First-principles data

Calculations on neutral aluminum on the phosphorus site (Al_P) in ordered In0.5Al0.5P0.25As0.75 (Amm2) (cell size N_atoms = 32) with DFT-r2SCAN yield an avg. 1NN radial relaxation around the defect (+ outward, − inward) of 0.121 angstrom and a maximum change in position of a host atom of 0.206 angstrom.

Calculations on a neutral O vacancy (6-fold site) in MgCuO2 (Cmme) (32-atom cell, from the pure elements) with SevenNet-l3i5 (machine-learned potential) yield a ΔEf of 3.54 eV.

With DFT-HSE06, we obtain for a KNCO(11-20) slab (R3m) (6.2 Å slab) an ionization energy of 6.34 eV.

With DFT-r2SCAN, we obtain for iron at the ruthenium position (Fe_Ru) in LaRuSbO6 (P312) (1 out of 6) a calculated E_LUMO − E_HOMO of 0.000 eV.

Calculations on a neutral palladium-site vacancy (V_Pd) (site 3 of 4) in PtPd9Zn2 (P4/mmm) (supercell size: 48 atoms, reference: pure elements) with DFT-HSE06 (remark: doubtful: it includes the strain energy of another functional's geometry) yield a ΔEf of 1.13 eV.

Calculations on BaMgSe2O8 (R-3) with DFT-r2SCAN yield an elastic constant C44 of 37.62 GPa, a Poisson's ratio νH in the Hill approximation of 0.242, a vL (polycrystal) of 4.615 km s⁻¹, an isotropic aggregate VS of 2.693 km s⁻¹ and a Debye temperature ΘD from the average sound velocity of 371.2 K.

Calculations on thallium at the indium position (Tl_In) in InGaAlP3 (P2_1) (1 out of 8) with DFT-r2SCAN yield a calculated widest band gap in the vicinity of the Fermi level of 1.635 eV and a calculated E_LUMO − E_HOMO of 1.635 eV.

With r2SCAN+rVV10, we obtain for a Ni2H(10-10) slab (P-3m1) (10.9 Å slab) (remark: doubtful: it includes the strain energy of another functional's geometry) a surface energy per unit area of 2.53 J m⁻².

Calculations on a sheet of HfSeHBr (R3m) (1 layer) with BEEF-vdW yield a harmonic mean of the directional hole effective masses of 0.561 m_0.

Calculations on Zr2CoRh2Ni3 (F222) with PET-OMat-S (machine-learned potential) yield an isotropic aggregate VS of 3.017 km s⁻¹ and a Debye temperature ΘD from the average sound velocity of 416.4 K.

With DFT-HSE06, we obtain for a KCaClBr2(110) slab (Cmcm) (12.1 Å slab) an ionization energy of 7.28 eV.

With DFT-PBEsol, we obtain for CaMg2CdSe4 (I4/mmm) a K0 of 62 GPa.